First-principles data

BiSbTe$_{3}$ (space group P2/m, monoclinic), rhodium incorporated on the bismuth sublattice, an ordered alloy by HSE06 hybrid DFT (remark: this method missed its lab check) → only stable charge state 0.00 e
Ge4Se3S (space group P-1), interstitial Na, an ordered alloy by HSE06 hybrid DFT (remark: the carriers may be the host's own; a lower state may be missing; a further charge may be stable; this method missed its lab check) → only stable charge state 1 e
B3 AlSb, erbium incorporated on the aluminum sublattice by HSE06 hybrid DFT → only stable charge state 0.00 e
ordered GeSe$_{0.25}$S$_{0.75}$ (space group P-1, triclinic), tin incorporated on the germanium sublattice, an ordered alloy, on the 2i site with 3 S neighbours at a mean 2.44 Å by HSE06 hybrid DFT → only stable charge state 0.00 e
MgZn7Se8 (space group F-43m), Co on Zn's site, an ordered alloy, on the 4b site with 4 Se neighbours at a mean 2.47 Å by HSE06 hybrid DFT (remark: this method missed its lab check) → only stable charge state 0.00 e
monoclinic As$_{2}$Se$_{3}$ (space group P2$_{1}$/c, monoclinic), bismuth incorporated on the arsenic sublattice, on the 4e site with 3 Se neighbours at a mean 2.43 Å by r2SCAN+rVV10 with HSE06 band edges → only stable charge state 0.00 e
YAG (Y$_{3}$Al$_{5}$O$_{12}$), gadolinium incorporated on the yttrium sublattice by DD-RSH-CAM (remark: a further charge may be stable) → only stable charge state 0.00 e
zinc-blende InSb, erbium incorporated on the indium sublattice by r2SCAN+rVV10 with HSE06 band edges (remark: this method missed its lab check) → only stable charge state 0.00 e
rhombohedral Bi2Te3 (space group R-3m), Rh on Bi's site by HSE06 hybrid DFT (remark: this method missed its lab check) → only stable charge state 0.00 e
ordered Mg$_{0.25}$Zn$_{0.75}$Se (space group P-43m, cubic), oxygen incorporated on the selenium sublattice, an ordered alloy by DD-RSH-CAM → only stable charge state 0.00 e
2H-MoSe$_{2}$, interstitial argon atom by HSE06 hybrid DFT (remark: a lower state may be missing; this method missed its lab check) → only stable charge state 0.00 e
ordered AlSb$_{0.75}$As$_{0.25}$ (space group P-43m, cubic), boron incorporated on the aluminum sublattice, an ordered alloy by r2SCAN+rVV10 with HSE06 band edges → only stable charge state 0.00 e
Pb$_{2}$ZrTiO$_{6}$ (space group R3m, rhombohedral), germanium incorporated on the titanium sublattice by r2SCAN with HSE06 band edges (remark: a further charge may be stable) → only stable charge state 0.00 e
ordered In$_{0.5}$Al$_{0.5}$P (space group P-4m2, tetragonal), lanthanum incorporated on the indium sublattice by DD-RSH-CAM → only stable charge state 0.00 e
ordered Ga$_{0.75}$Al$_{0.25}$P (space group P-43m, cubic), interstitial potassium atom, an ordered alloy by HSE06 hybrid DFT (remark: the carriers may be the host's own; a lower state may be missing; a further charge may be stable; this method missed its lab check) → only stable charge state 1 e
GaAl3P4 (space group P-43m), B on Ga's site, an ordered alloy by HSE06 hybrid DFT → only stable charge state 0.00 e
ordered Sc$_{0.125}$Al$_{0.875}$N (space group Cm, monoclinic), erbium incorporated on the aluminum sublattice, an ordered alloy, on the 2a site with 4 N neighbours at a mean 1.91 Å by r2SCAN with HSE06 band edges (remark: a further charge may be stable) → only stable charge state 0.00 e
InAl3P4 (space group P-43m), Er on Al's site, an ordered alloy by r2SCAN with HSE06 band edges → only stable charge state 0.00 e
zinc-blende ZnS (space group F-43m), Ca on Zn's site by HSE06 hybrid DFT → only stable charge state 0.00 e